ωB97M-V//ωB97X-D3(BJ) gives gaseous Mn(HCOO)Cp a ground-state spin multiplicity of 6.

ωB97M-V//ωB97X-D3(BJ) predicts that gaseous WCl2I3 has a ground-state spin multiplicity of 2.

ωB97M-V//ωB97X-D3(BJ) predicts that gaseous Pt(OH)(dmap) (name: (1-dimethylamino-2-propoxo)(hydroxo)platinum) has a spin multiplicity of the ground state of 1.

ωB97M-V//ωB97X-D3(BJ) predicts that gaseous W(GeH3O)(OH)Cl2 has a ground-state spin multiplicity of 3.